Relaxed structures from a DFT study of Sn on Ga's site near the interface of amorphous Al2O3 on amorphous InGaZnO4

They can include metastable forms and reference structures, such as a clean host or a free molecule. Learned potentials proposed many of the starting structures, and made any amorphous part.

A periodic cell (Al52Ga19In20O158SnZn20, charge +1), relaxed in r2SCAN:
270
Lattice="11 0 0 0 11 0 0 0 25.6374" pbc="T T T"
O 7.629 9.499 0.19
O 0.267 9.913 0.228
Sn 8.226 3.667 0.373
In 2.599 3.991 0.514
Zn 6.806 0.125 0.723
Zn 3.525 0.533 0.689
O 5.716 7.314 0.675
Ga 5.716 5.47 1.083
In 3.573 7.581 1.099
O 1.397 7.734 1.127
In 9.432 9.078 1.103
O 6.079 3.152 1.151
O 8.985 5.317 1.219
In 10.987 6.141 1.196
O 3.878 5.435 1.283
O 3.139 2.236 1.627
O 3.35 9.803 1.597
O 9.16 2.554 1.722
Zn 0.085 2.832 1.7
O 0.45 0.906 1.769
Zn 1.467 9.691 1.837
O 0.967 4.458 2.182
O 5.72 0.281 2.305
Ga 5.865 2.08 2.598
O 9.709 7.52 2.559
O 8.844 10.524 2.581
O 6.422 5.56 2.856
Zn 8.491 5.851 3.091
O 4.356 7.702 3.104
Ga 10.419 0.276 3.163
Ga 2.908 2.022 3.436
O 0.465 9.703 3.527
In 4.336 9.879 3.489
Zn 8.913 2.805 3.647
O 1.137 6.695 3.683
O 7.213 1.985 3.842
O 4.66 2.679 3.882
Zn 5.054 4.69 4.011
Ga 1.384 4.852 3.982
Ga 10.822 7.951 3.987
O 2.959 0.35 4.134
O 1.658 2.976 4.335
O 9.388 4.512 4.303
Zn 2.946 7.105 4.31
In 6.088 7.339 4.331
In 7.526 10.895 4.316
O 6.116 9.404 4.44
O 10.137 1.414 4.573
O 3.254 5.161 4.567
O 7.987 6.869 5.007
Zn 1.677 10.175 5.043
O 3.043 8.828 5.152
Ga 5.747 2.387 5.543
O 6.237 4.185 5.533
Zn 0.15 2.878 5.667
O 8.865 10.085 5.706
O 10.722 8.064 5.777
O 0.874 4.866 5.884
O 6.659 0.899 6.042
In 8.318 4.958 6.012
O 5.1 6.794 6.131
In 2.809 4.022 6.38
O 4.147 2.302 6.568
In 8.767 8.213 6.702
In 9.88 0.497 6.816
Zn 0.34 6.485 6.758
O 0.939 10.708 6.756
In 3.953 8.278 6.972
Zn 2.769 0.886 7.107
O 9.728 2.619 7.081
O 1.509 2.503 7.176
Zn 5.67 5.379 7.404
O 9.451 6.236 7.403
O 4.21 10.372 7.357
O 1.833 7.607 7.605
O 7.431 4.431 7.833
O 7.036 8.771 7.808
In 6.419 10.809 7.774
Ga 0.881 9.208 7.872
O 4.008 4.491 8.025
O 8.447 0.397 8.402
Ga 4.39 2.701 8.548
O 10.168 8.895 8.482
In 8.069 2.559 8.56
O 6.052 1.884 8.651
In 0.254 3.07 8.789
O 3.327 1.158 9.105
Zn 8.54 5.531 9.055
O 4.226 8.294 9.09
O 5.943 6.089 9.296
O 1.97 9.724 9.346
Ga 3.887 10.186 9.26
O 10.931 1.058 9.351
Zn 2.267 7.558 9.589
O 9.466 3.845 9.664
In 6.333 8.134 9.679
O 5.685 10.4 9.897
Zn 1.626 0.519 10.015
O 1.677 3.921 10.017
Ga 10 7.94 10.091
O 8.329 7.092 10.231
In 9.378 0.2 10.421
O 4.525 3.402 10.392
Ga 4.703 5.269 10.354
O 0.488 6.937 10.394
Zn 6.014 1.362 10.571
O 7.944 1.726 10.667
O 3.2 6.371 10.783
Ga 2.859 3.014 11.191
O 9.757 9.367 11.29
O 2.134 1.397 11.621
In 1.202 5.342 11.623
In 9.161 3.039 11.719
O 3.419 9.346 11.789
O 5.427 5.909 12.035
Zn 7.508 6.366 11.984
Ga 4.234 7.493 11.973
O 5.927 8.447 11.983
O 5.18 1.223 12.269
O 10.987 3.651 12.302
Zn 5.053 10.314 12.323
O 10.077 1.007 12.46
O 8.123 4.651 12.46
O 2.807 4.197 12.576
Ga 0.876 1.264 12.926
Ga 9.812 8.947 13.101
O 8.319 7.781 13.255
Ga 2.297 9.125 13.269
Zn 4.349 4.867 13.432
O 0.552 8.288 13.406
O 3.246 7.368 13.495
O 0.55 5.628 13.645
Ga 5.954 2.023 13.686
O 7.82 2.203 13.749
Ga 6.7 8.458 13.798
O 1.507 10.763 13.815
O 5.88 3.826 14.021
Al 0.051 4.003 14.101
Al 7.731 4.097 14.085
O 6.273 10.216 14.059
O 0.767 2.37 14.357
Al 0.643 7.006 14.645
O 9.521 9.998 14.58
In 9.329 1.11 14.775
O 9.408 3.826 14.869
O 7.446 5.613 15.06
O 3.098 9.265 15.076
O 5.72 7.633 15.231
O 4.116 5.713 15.328
Al 3.631 7.536 15.309
O 5.335 1.468 15.379
O 10.21 7.283 15.619
Al 1.912 10.476 15.552
O 1.971 6.792 15.739
Al 6.194 10.947 15.666
O 3.051 3.396 15.774
Al 5.807 5.735 15.838
O 0.673 4.262 16.005
Al 8.649 6.526 16.038
Al 1.381 2.513 16.069
Al 2.45 5.057 16.056
Al 9.827 9.025 16.076
O 7.836 0.339 16.22
O 2.228 0.997 16.288
O 8.172 8.282 16.336
O 0.481 9.706 16.34
Al 4.589 2.785 16.383
O 10.498 1.889 16.53
Al 9.776 3.592 16.685
O 5.719 4.138 16.777
O 5.532 9.778 16.795
Al 6.508 8.246 16.934
O 8.92 5.184 17.2
O 8.046 2.849 17.257
O 3.954 7.69 17.286
O 6.632 6.421 17.384
Al 7.255 4.374 17.625
O 2.745 10.201 17.741
Al 7.886 1.184 17.771
O 2.508 5.217 17.834
Al 4.192 9.335 17.847
O 4.277 1.964 17.904
O 1.534 2.6 18.041
Al 1.006 9.616 18.048
Al 2.63 1.069 18.125
Al 2.724 6.888 18.312
O 10.316 3.546 18.496
O 1.37 7.973 18.53
O 10.175 9.12 18.492
O 6.468 0.566 18.647
Al 10.867 1.809 18.613
Al 1.155 4.317 18.651
O 6.74 8.535 18.716
O 0.85 0.228 18.817
O 9.297 0.844 18.769
O 0.125 5.768 18.899
Al 7.208 6.825 19.149
Al 9.454 5.077 19.217
Al 10.701 7.469 19.242
O 7.457 4.791 19.337
O 8.947 6.871 19.329
Al 5.096 1.549 19.444
O 4.561 9.386 19.644
Al 9.481 10.312 19.622
Al 6.382 10.011 19.785
O 3.354 0.921 19.885
O 3.455 6.757 19.933
O 0.439 1.938 20.435
O 5.957 2.873 20.406
O 1.878 4.252 20.351
O 5.957 6.442 20.369
O 8 10.168 20.493
Al 0.955 0.223 20.7
Al 4.832 7.8 20.738
Al 6.157 4.683 20.779
O 2.055 9.782 20.834
O 5.61 0.414 20.908
O 9.755 4.718 20.943
Al 3.729 10.494 20.932
O 0.12 7.515 20.969
Al 2.946 5.493 21.054
O 10.438 10.373 21.06
Al 1.27 3.018 21.484
O 6.18 8.826 21.484
Al 6.575 1.775 21.726
O 4.378 4.604 21.656
Al 0.042 5.82 21.782
Al 1.662 8.185 21.755
O 3.599 8.264 22.002
O 1.814 6.291 22.146
Al 7.624 9.584 22.105
O 8.241 2.334 22.253
O 7.183 4.852 22.309
Al 8.893 4.201 22.427
O 0.994 0.474 22.523
O 2.672 2.482 22.515
O 0.39 3.97 22.649
O 3.857 10.953 22.737
Al 10.625 10.219 22.843
Al 4.129 3.386 22.918
O 9.795 6.007 23.044
O 9.079 9.065 22.961
O 7.106 0.101 23.065
O 5.585 2.362 23.108
Al 2.454 0.869 23.305
O 0.771 8.849 23.271
O 5.027 6.489 23.613
Al 4.141 7.954 23.632
Al 8.458 1.312 23.713
Al 6.577 5.808 23.678
Al 5.361 10.857 23.674
Al 9.299 7.482 23.771
O 9.951 0.452 24.136
O 9.279 3.735 24.238
O 7.59 7.194 24.18
O 5.384 9.168 24.213
Al 0.073 3.928 24.349
O 4.074 3.457 24.699
O 2.838 8.093 24.772
O 2.128 0.563 24.969
Al 5.657 2.566 25.011
Al 1.046 8.4 25.014
O 7.494 1.899 25.107
O 6.639 4.731 25.125
O 5.178 0.781 25.199
O 1.01 5.123 25.23
Al 6.579 8.268 25.164
O 10.266 7.653 25.255
O 0.469 2.544 25.362
Al 0.404 0.73 25.49

A periodic cell (Al52Ga19In20O158SnZn20, charge +1), relaxed in r2SCAN:
270
Lattice="11 0 0 0 11 0 0 0 25.6374" pbc="T T T"
O 7.676 9.559 0.217
Al 4.631 2.369 0.258
O 0.347 9.935 0.34
Sn 8.044 3.566 0.352
In 2.464 4.254 0.463
Zn 6.916 0.257 0.684
O 5.653 7.542 0.697
O 1.418 7.498 0.9
Ga 5.764 5.732 1.107
In 10.835 6.142 1.072
O 6.045 2.989 1.212
O 8.922 5.235 1.21
In 3.488 7.577 1.2
In 9.455 9.126 1.153
O 3.921 5.493 1.259
O 3.296 2.466 1.468
Zn 10.981 2.891 1.645
O 3.375 9.685 1.63
O 0.469 0.971 1.812
O 9.083 2.572 1.777
Zn 1.625 10.294 1.965
O 0.941 4.505 2.112
O 5.92 0.214 2.39
O 9.749 7.507 2.559
Ga 6.057 2 2.737
O 8.886 10.529 2.662
O 6.449 5.608 2.862
Zn 8.521 5.837 3.076
Ga 10.431 0.31 3.231
O 4.42 7.691 3.16
Ga 2.991 2.074 3.273
O 0.505 9.741 3.527
In 4.442 9.882 3.463
Zn 8.996 2.845 3.69
O 1.274 6.746 3.663
O 2.878 0.323 3.783
O 4.723 2.618 3.88
Ga 1.461 4.886 3.906
Ga 10.922 7.964 3.941
O 7.33 2 4.008
Zn 5.112 4.652 3.981
O 1.743 2.997 4.218
O 9.424 4.563 4.323
Zn 3.033 7.133 4.407
In 6.116 7.331 4.403
In 7.565 10.861 4.385
O 3.323 5.159 4.533
O 10.217 1.461 4.626
O 6.139 9.391 4.551
Zn 1.74 10.233 5.019
O 8.004 6.878 5.071
O 3.121 8.915 5.161
O 6.245 4.18 5.549
Ga 5.769 2.379 5.607
Zn 0.21 2.911 5.631
O 10.758 8.048 5.736
O 0.928 4.867 5.805
O 8.942 10.123 5.769
In 8.352 4.965 6.037
O 6.617 0.85 6.076
O 5.073 6.79 6.167
In 2.856 4.015 6.328
O 4.141 2.279 6.569
Zn 0.378 6.473 6.709
In 8.819 8.224 6.712
O 1.004 10.715 6.748
In 9.945 0.535 6.898
In 3.991 8.322 6.999
O 1.516 2.527 7.147
O 9.739 2.665 7.091
Zn 2.759 0.89 7.172
Zn 5.676 5.385 7.434
O 9.516 6.232 7.418
O 4.217 10.391 7.422
O 1.871 7.605 7.584
O 7.447 4.46 7.848
O 7.067 8.768 7.837
In 6.424 10.803 7.825
Ga 0.917 9.2 7.851
O 4.007 4.481 8.008
O 8.442 0.415 8.422
O 10.203 8.903 8.472
In 8.069 2.578 8.574
Ga 4.381 2.709 8.56
O 6.05 1.907 8.658
In 0.258 3.092 8.77
O 3.313 1.181 9.136
Zn 8.59 5.538 9.064
O 4.243 8.292 9.122
O 10.922 1.044 9.267
O 5.944 6.08 9.324
Ga 3.886 10.177 9.323
O 1.972 9.722 9.351
Zn 2.279 7.528 9.574
O 9.479 3.848 9.681
In 6.352 8.12 9.698
O 5.685 10.417 9.939
Zn 1.599 0.517 10.005
O 1.67 3.92 10.018
Ga 10.021 7.95 10.088
O 8.351 7.091 10.237
In 9.379 0.211 10.419
O 4.518 3.401 10.405
Ga 4.713 5.262 10.388
O 0.499 6.931 10.386
Zn 6.006 1.395 10.587
O 7.936 1.742 10.671
O 3.201 6.357 10.79
Ga 2.845 3.004 11.189
O 9.757 9.37 11.287
O 2.106 1.391 11.61
In 1.193 5.337 11.633
In 9.16 3.036 11.728
O 3.424 9.344 11.782
Zn 7.521 6.365 11.995
Ga 4.233 7.488 11.975
O 5.931 8.431 11.983
O 5.423 5.901 12.062
O 5.166 1.222 12.279
O 10.99 3.634 12.312
Zn 5.068 10.308 12.315
O 10.074 0.992 12.415
O 8.114 4.642 12.465
O 2.789 4.18 12.583
Ga 0.859 1.252 12.924
Ga 9.803 8.956 13.106
O 8.315 7.781 13.258
Ga 2.291 9.114 13.261
Zn 4.333 4.848 13.437
O 0.538 8.285 13.403
O 3.228 7.359 13.484
O 0.506 5.626 13.639
Ga 5.945 2.007 13.7
O 7.814 2.187 13.753
Ga 6.692 8.442 13.81
O 1.506 10.754 13.805
O 5.869 3.811 14.026
Al 0.029 3.995 14.112
Al 7.715 4.086 14.088
O 6.26 10.2 14.061
O 0.698 2.331 14.371
Al 0.615 7.003 14.644
O 9.509 9.994 14.596
In 9.315 1.102 14.799
O 9.383 3.818 14.879
O 7.425 5.604 15.054
O 3.091 9.25 15.069
O 5.693 7.611 15.227
O 4.091 5.693 15.323
Al 3.607 7.516 15.303
O 5.312 1.448 15.386
Al 1.905 10.46 15.544
O 10.189 7.272 15.631
O 1.949 6.775 15.725
Al 6.171 10.925 15.671
O 3.024 3.379 15.768
Al 5.783 5.707 15.831
O 0.654 4.25 15.987
Al 8.627 6.511 16.037
Al 1.353 2.502 16.072
Al 2.425 5.043 16.055
Al 9.806 9.012 16.109
O 7.811 0.326 16.221
O 2.202 0.985 16.281
O 8.138 8.264 16.324
O 0.478 9.68 16.319
Al 4.556 2.763 16.387
O 10.468 1.884 16.551
Al 9.738 3.584 16.697
O 5.689 4.114 16.776
O 5.505 9.748 16.789
Al 6.477 8.213 16.928
O 8.889 5.172 17.204
O 8.014 2.84 17.261
O 3.922 7.656 17.293
O 6.601 6.387 17.381
Al 7.218 4.364 17.634
O 2.725 10.18 17.72
Al 7.847 1.173 17.769
O 2.474 5.199 17.835
Al 4.164 9.303 17.837
O 4.237 1.946 17.907
O 1.505 2.59 18.034
Al 0.994 9.591 18.025
Al 2.596 1.048 18.119
Al 2.699 6.859 18.339
O 10.137 9.096 18.426
O 10.284 3.537 18.505
O 1.342 7.952 18.533
O 6.428 0.545 18.628
Al 10.83 1.794 18.592
Al 1.13 4.299 18.666
O 6.697 8.497 18.705
O 0.824 0.209 18.779
O 9.262 0.823 18.755
O 0.095 5.748 18.914
Al 9.418 5.068 19.226
Al 7.171 6.794 19.154
Al 10.671 7.449 19.238
O 7.428 4.779 19.348
O 8.914 6.866 19.317
Al 5.055 1.514 19.442
O 4.518 9.339 19.63
Al 9.44 10.278 19.58
Al 6.341 9.97 19.765
O 3.313 0.88 19.882
O 3.41 6.71 19.969
O 0.404 1.917 20.402
O 5.941 2.846 20.386
O 1.855 4.23 20.364
O 5.908 6.403 20.365
O 7.965 10.128 20.454
Al 0.927 0.197 20.651
Al 4.797 7.768 20.732
Al 6.111 4.657 20.812
O 2.009 9.741 20.803
O 5.581 0.346 20.875
Al 3.686 10.442 20.932
O 9.668 4.749 20.964
O 0.085 7.497 20.969
O 10.415 10.332 21.003
Al 2.918 5.448 21.114
Al 1.215 2.994 21.473
O 6.156 8.776 21.464
Al 6.598 1.718 21.665
O 4.365 4.56 21.732
Al 1.633 8.156 21.747
Al 10.977 5.817 21.808
O 3.57 8.275 21.989
Al 7.585 9.567 22.081
O 8.212 2.356 22.247
O 1.767 6.269 22.174
Al 8.799 4.206 22.442
O 7.081 4.857 22.384
O 0.951 0.452 22.459
O 2.618 2.484 22.504
O 0.291 3.924 22.622
O 3.783 10.919 22.735
Al 10.601 10.177 22.787
Al 4.153 3.258 22.94
O 9.06 9.055 22.905
O 7.166 0.127 22.979
O 5.43 2.035 22.974
O 9.743 6.019 23.082
Al 2.39 0.875 23.241
O 0.757 8.83 23.279
Al 5.384 0.226 23.56
Al 4.191 8.158 23.615
Al 8.488 1.287 23.7
O 4.965 6.628 23.708
Al 6.494 5.864 23.754
Al 9.236 7.51 23.776
O 9.991 0.388 24.095
O 9.155 3.727 24.233
O 7.519 7.281 24.169
O 5.424 9.396 24.166
Al 10.94 3.869 24.31
O 3.928 3.458 24.699
O 2.93 8.544 24.809
O 2.103 0.583 24.925
Al 1.026 8.461 25.046
O 0.853 5.117 25.119
Al 6.565 8.425 25.147
O 7.699 1.685 25.213
O 5.01 0.738 25.279
O 0.355 2.514 25.342
O 6.621 4.913 25.281
O 10.187 7.75 25.257
Al 0.37 0.72 25.437
Zn 3.549 10.391 25.493

A periodic cell (Al52Ga19In20O158SnZn20, charge +1), relaxed in HSE06:
270
Lattice="11 0 0 0 11 0 0 0 25.6374" pbc="T T T"
O 7.623 9.479 0.179
O 0.235 9.894 0.21
Sn 8.208 3.659 0.351
In 2.62 3.998 0.503
O 5.693 7.349 0.642
Zn 6.741 0.072 0.686
Zn 3.52 0.526 0.677
O 6.092 3.124 1.125
Ga 5.715 5.517 1.062
In 3.56 7.596 1.075
O 1.385 7.711 1.094
In 9.415 9.054 1.094
O 8.993 5.294 1.19
O 3.878 5.456 1.245
In 10.982 6.118 1.162
O 3.108 2.242 1.609
O 3.32 9.785 1.582
O 0.427 0.886 1.743
O 9.143 2.566 1.704
Zn 0.073 2.822 1.657
Zn 1.441 9.682 1.809
O 5.615 0.288 2.22
O 0.954 4.448 2.176
O 9.716 7.498 2.534
Ga 5.864 2.054 2.57
O 8.849 10.475 2.602
O 6.41 5.585 2.833
Ga 10.415 0.262 3.146
Zn 8.48 5.832 3.055
O 4.362 7.711 3.082
Ga 2.917 2.013 3.419
O 0.463 9.69 3.514
In 4.329 9.88 3.455
Zn 8.889 2.778 3.632
O 1.152 6.688 3.673
O 7.202 1.91 3.813
O 4.671 2.662 3.857
Zn 5.067 4.674 3.997
Ga 1.402 4.844 3.964
Ga 10.83 7.934 3.956
O 2.955 0.337 4.105
O 1.687 2.972 4.336
O 9.315 4.497 4.295
Zn 2.959 7.098 4.286
In 6.079 7.365 4.325
O 6.123 9.424 4.369
In 7.562 10.873 4.354
O 10.138 1.41 4.544
O 3.264 5.152 4.556
O 7.96 6.891 5.009
Zn 1.679 10.154 5.026
O 3.055 8.817 5.143
Ga 5.745 2.363 5.528
O 6.241 4.156 5.508
Zn 0.152 2.855 5.657
O 10.705 8.043 5.741
O 8.875 10.089 5.755
O 0.877 4.851 5.856
In 8.274 4.988 5.987
O 6.678 0.897 6.057
O 5.113 6.811 6.125
In 2.806 3.988 6.344
O 4.153 2.281 6.551
Zn 0.339 6.476 6.722
In 8.778 8.201 6.701
O 0.945 10.687 6.753
In 9.898 0.471 6.869
In 3.945 8.275 6.959
Zn 2.78 0.882 7.104
O 9.753 2.567 7.102
O 1.511 2.499 7.175
O 4.233 10.36 7.334
Zn 5.651 5.38 7.414
O 9.444 6.231 7.375
O 1.835 7.605 7.598
O 7.435 4.428 7.811
O 7.068 8.777 7.824
In 6.448 10.806 7.782
Ga 0.899 9.203 7.882
O 3.998 4.464 7.974
O 8.459 0.4 8.436
Ga 4.399 2.7 8.538
O 10.191 8.879 8.48
In 8.075 2.558 8.551
O 6.065 1.893 8.661
In 0.259 3.037 8.791
Zn 8.562 5.522 9.029
O 3.34 1.149 9.092
O 4.239 8.294 9.063
Ga 3.91 10.185 9.218
O 5.929 6.082 9.308
O 2 9.721 9.34
O 10.951 1.037 9.379
O 9.468 3.826 9.647
Zn 2.273 7.551 9.585
In 6.325 8.12 9.661
O 5.692 10.392 9.873
Zn 1.657 0.504 10.035
O 1.644 3.919 10.023
Ga 10 7.944 10.094
O 8.337 7.08 10.222
O 4.495 3.416 10.373
Ga 4.707 5.273 10.393
O 0.487 6.944 10.415
In 9.395 0.217 10.456
Zn 6.04 1.335 10.572
O 7.966 1.729 10.682
O 3.213 6.39 10.789
Ga 2.839 3.027 11.182
O 9.751 9.371 11.296
O 2.128 1.411 11.635
In 1.192 5.347 11.63
In 9.16 3.058 11.714
O 3.405 9.338 11.837
Zn 7.514 6.361 11.982
Ga 4.225 7.499 11.995
O 5.913 8.445 11.983
O 5.424 5.913 12.055
O 5.213 1.217 12.275
O 10.96 3.69 12.304
Zn 5.026 10.315 12.358
O 10.09 1.022 12.492
O 2.81 4.221 12.549
O 8.099 4.635 12.464
Ga 0.891 1.252 12.959
Ga 9.802 8.932 13.105
O 8.301 7.785 13.25
Ga 2.285 9.108 13.307
Zn 4.34 4.867 13.447
O 0.538 8.28 13.432
O 3.244 7.357 13.519
Ga 5.952 2.022 13.704
O 0.576 5.624 13.66
O 7.814 2.2 13.779
Ga 6.682 8.45 13.799
O 1.504 10.753 13.849
O 5.874 3.822 14.036
Al 0.05 4.008 14.101
Al 7.729 4.088 14.095
O 6.252 10.201 14.077
O 0.818 2.409 14.344
O 9.507 9.989 14.578
Al 0.636 6.995 14.666
In 9.3 1.092 14.783
O 9.411 3.839 14.867
O 7.44 5.6 15.072
O 3.079 9.244 15.1
O 5.718 7.618 15.237
O 4.109 5.701 15.347
Al 3.62 7.518 15.327
O 5.323 1.459 15.388
O 10.188 7.266 15.619
Al 1.904 10.457 15.589
Al 6.178 10.937 15.679
O 3.047 3.39 15.794
Al 5.802 5.715 15.844
O 1.962 6.777 15.762
O 0.665 4.255 16.028
Al 1.374 2.511 16.068
Al 2.44 5.045 16.074
Al 8.628 6.514 16.06
Al 9.814 9.007 16.059
O 7.818 0.33 16.223
O 2.213 0.991 16.296
O 8.166 8.274 16.349
Al 4.58 2.775 16.399
O 0.458 9.687 16.354
O 10.484 1.881 16.491
Al 9.778 3.583 16.677
O 5.715 4.123 16.789
O 5.519 9.763 16.801
Al 6.494 8.23 16.935
O 8.916 5.167 17.208
O 8.044 2.837 17.255
O 3.947 7.675 17.292
O 6.638 6.406 17.379
Al 7.255 4.359 17.625
O 2.722 10.182 17.724
Al 7.877 1.175 17.771
O 2.498 5.205 17.848
Al 4.174 9.322 17.841
O 4.262 1.947 17.912
O 1.517 2.585 18.043
Al 2.614 1.056 18.127
Al 0.984 9.596 18.061
Al 2.712 6.875 18.315
O 10.309 3.531 18.491
O 1.359 7.955 18.537
O 10.175 9.104 18.516
O 6.459 0.557 18.646
Al 10.862 1.8 18.62
Al 1.14 4.303 18.649
O 6.713 8.51 18.716
O 0.84 0.216 18.818
O 9.296 0.833 18.755
O 0.112 5.752 18.908
Al 7.197 6.806 19.147
Al 9.443 5.064 19.213
Al 10.688 7.452 19.249
O 7.444 4.778 19.335
O 8.935 6.854 19.322
Al 5.083 1.526 19.447
O 4.542 9.376 19.633
Al 9.476 10.307 19.617
Al 6.366 9.995 19.78
O 3.343 0.891 19.879
O 3.454 6.742 19.93
O 1.87 4.24 20.348
O 0.436 1.927 20.433
O 5.94 2.862 20.4
O 5.95 6.427 20.37
O 7.99 10.153 20.47
Al 0.94 0.212 20.699
Al 4.828 7.789 20.724
Al 6.144 4.669 20.778
O 2.024 9.761 20.821
O 5.607 0.403 20.903
O 9.741 4.704 20.938
Al 3.698 10.458 20.923
Al 2.938 5.481 21.048
O 0.101 7.497 20.971
O 10.418 10.378 21.059
Al 1.264 3.009 21.48
O 6.172 8.825 21.459
Al 6.572 1.767 21.709
O 4.365 4.59 21.658
Al 1.642 8.169 21.745
Al 0.032 5.801 21.771
O 3.59 8.272 21.98
O 1.805 6.285 22.13
Al 7.617 9.579 22.084
O 8.23 2.335 22.234
O 7.163 4.841 22.311
Al 8.877 4.204 22.423
O 0.983 0.457 22.515
O 2.657 2.47 22.517
O 0.387 3.968 22.637
O 3.833 10.942 22.712
Al 10.609 10.208 22.834
Al 4.123 3.361 22.906
O 9.066 9.054 22.941
O 7.109 0.099 23.036
O 9.782 5.994 23.029
O 5.567 2.325 23.089
Al 2.438 0.853 23.297
O 0.75 8.834 23.258
O 5.028 6.516 23.597
Al 4.134 7.974 23.611
Al 5.355 10.876 23.616
Al 8.45 1.313 23.688
Al 6.565 5.811 23.671
Al 9.295 7.474 23.749
O 9.933 0.439 24.111
O 9.267 3.731 24.223
O 7.585 7.195 24.152
O 5.385 9.187 24.172
Al 0.061 3.902 24.332
O 4.084 3.448 24.684
O 2.83 8.102 24.751
O 2.112 0.545 24.958
Al 5.653 2.538 24.996
Al 1.03 8.391 24.998
O 7.483 1.909 25.067
O 6.64 4.766 25.139
Al 6.568 8.271 25.118
O 5.163 0.766 25.159
O 1.013 5.074 25.226
O 10.254 7.638 25.237
O 0.431 2.511 25.331
Al 0.385 0.71 25.469
